Q: What does SevenNet-0 (machine-learned potential) give for PbZrO₃ (space group Pnma)?
A: The E − E(Pbam) is 6.86 meV per atom.

Q: What does DFT (LDA) give for R-Nb₂O₅?
A: The E − E(Pbam) is -17.28 meV per atom.